Crystal, Symmetry, System, Theory, Remark, Result, measured
Hf4CN3, Cmmm, "Ti substituting for Hf (next to 2 C and 4 N), 1 in 16", r²SCAN, -, unit-cell parameter a 6.407 Å; lattice parameter b 9.070 Å; unit cell dimension c 3.200 Å; average distance from the impurity site to the 6 nearest atoms 2.251 Å; per-atom volume change ΔV/V_0 -0.893 %, -
trigonal In2GaAsSb2, #156, -, PET-MAD-S 1.6 (machine-learned potential), -, G_Hill 25.00 GPa; VRH Young's modulus 63.89 GPa; elastic stiffness coefficient c11 84.93 GPa; elastic stiffness coefficient c12 30.00 GPa; elastic stiffness coefficient c13 26.49 GPa; elastic stiffness coefficient c33 95.60 GPa, -
CaCu5-type lanthanum pentanickel, #191, "neutral Ni vacancy (6-fold site), calculated in a cell of 36 atoms", GGA-PBEsol, -, average outward displacement of the defect's nearest neighbors 0.006 Å; maximum host-atom displacement 0.202 Å, -
HfTe2, P-3m1, "Bi substituting for Hf, 1 in 9", PBE+D3(BJ), -, density of states within about 0.4 eV of the Fermi energy 0.272 states/eV per atom, -
tetragonal PtZnO2, #129, "freestanding sheet, 1-layer slab", rev-vdW-DF2, -, ionization potential 5.86 eV, -
monoclinic BiSbSeTe2, #12, -, HSE06@PBE, "doubtful: the step to a band edge, which was taken from another method's bands, may not hold here", calculated band gap 0.00 eV, -
rhombohedral Li2Si, #166, "neutral Li vacancy (11-fold site), 24-atom cell, Si-rich growth conditions", PET-OMat-S (machine-learned potential), -, energy of formation 0.77 eV, -
hcp cobalt metal, -, "(0001) slab, 17.8 Å thick film", SevenNet-l3i5 (machine-learned potential), -, specific surface energy 1.74 J/m2, "Co (β (HCP), P63/mmc): mean surface energy = 2.1 J/m²"
Li2CrO4, Cmcm, "neutral Li vacancy (6-fold site), 28-atom cell, from the pure elements", GGA-PBEsol, -, energy of formation 5.60 eV, -
rhombohedral ZrTaB2, #166, "(10-10) slab, 3.9 Å thick film", GGA-PBE, -, WF 3.84 eV, -
orthorhombic PtNiSi2, #26, "(010) slab, 11.5 Å thick film", GGA-PBE, -, WF 4.79 eV, -
SnSi3, P3m1, "(11-20) surface, 8.0 Å film, hydrogen-capped", MACE-MPA-0 (machine-learned potential), -, E_surf with the bulk solid and H2 molecules as reference states 0.064 J/m2, -
trigonal Zr2TiN3, #164, "neutral Zr vacancy, calculated in a cell of 24 atoms", GGA-PBEsol, -, density of states within about 0.4 eV of the Fermi energy 0.324 states/eV per atom, -
rhombohedral Ga4C, #166, "neutral C vacancy (2-fold site), calculated in a cell of 30 atoms", r²SCAN, -, density of states within about 0.4 eV of the Fermi energy 0.269 states/eV per atom, -
monoclinic Pb6SSe5, #12, -, MACE-MPA-0 (machine-learned potential), -, average volume per atom 29.7 Å³ per atom, -
orthorhombic stannous sulfide (SnS), #62, "(010) slab, 10.0 Å thick film", PBE0@PBE, -, calculated band gap 1.81 eV, "bulk SnS (orthorhombic, Pnma): band gap = 1.08 eV"
MnCo6Pt, P4/mmm, "Zn substituting for Co (next to 8 Co and 4 Mn), 4.17% Zn", PW91, -, density of states within about 0.4 eV of the Fermi energy 1.438 states/eV per atom; spin polarisation near the Fermi level -20.13 %; net magnetic moment of the simulation cell (spin only) 42.79 μ_B; maximum local spin moment 2.217 μ_B, -
α-cristobalite silicon(IV) oxide, #96, "B substitutional on Si, dopant: B, 12.5%", GGA-PBEsol, -, unit-cell parameter a 4.935 Å; unit cell dimension c 6.784 Å; average distance from the impurity site to the 4 nearest atoms 1.456 Å; per-atom volume change ΔV/V_0 -5.973 %, -
GaAl4Sb5, Imm2, "neutral Sb interstitial, 30-atom cell", GGA-PBEsol, -, calculated energy separation between the highest filled and lowest empty states 0.000 eV, -
IrPtSi2, P21/m, "(010) surface, 3.6 Å film", GGA-PBE, -, calculated band gap 0.00 eV, -
orthorhombic zirconium diarsenide (ZrAs2), #62, -, GGA-PBEsol, doubtful: it includes the strain energy of another functional's geometry, E_form -0.91 eV/atom, -
orthorhombic YNiRh4, #65, -, SevenNet-l3i5 (machine-learned potential), -, E_form -0.33 eV/atom, -
orthorhombic IrPdSi2, #31, "(100) slab, 5.3 Å thick film", SevenNet-0 (machine-learned potential), -, specific surface energy 1.00 J/m2, -
rutile hafnium(IV) oxide, -, "(001) slab, 6.4 Å thick film", GGA-PBE, doubtful: it includes the strain energy of another functional's geometry, specific surface energy 1.55 J/m2, -
monoclinic In3GaSe2S2, #6, -, PBE+D3, -, harmonic average of the effective mass of holes over crystal directions 0.199 m₀, -
Mo4SSe7, P3m1, "neutral Se vacancy (site 1 of 7), 36-atom cell, from the pure elements", DFT-LDA, doubtful: it includes the strain energy of another functional's geometry, energy of formation 3.35 eV, -
MnPt2Ni9, P2/m, "Cu substituting for Pt, 1 in 4", GGA-PBEsol, -, density of states within about 0.4 eV of the Fermi energy 1.335 states/eV per atom; spin polarisation near the Fermi level -34.31 %; net magnetic moment of the simulation cell (spin only) 17.82 μ_B; maximum local spin moment 3.074 μ_B, -
cubic dimagnesium silicide (Mg2Si), #225, "(110) slab, 11.2 Å thick film", RPBE, -, ionization potential 3.88 eV, -
monoclinic nickel diarsenide (NiAs2), #15, "(001) slab, 10.5 Å thick film", GGA-PBE, doubtful: it includes the strain energy of another functional's geometry, specific surface energy 0.98 J/m2, -
trigonal GaAlN2, #156, "Sn substitutional on Ga (site 2 of 2), 1 in every 8 substituted", MACE-MPA-0 (machine-learned potential), -, substitutional energy 2.03 eV, -
trigonal HfSn3S7Se, #156, "neutral Se-on-S antisite defect (site 4 of 7), 36-atom host supercell, chemical potentials taken from the elemental phases", GGA-PBE, doubtful: it includes the strain energy of another functional's geometry, energy of formation 0.15 eV, -
monoclinic W3MoTe8, #6, -, PBE+D3(BJ), -, E_form -0.14 eV/atom, -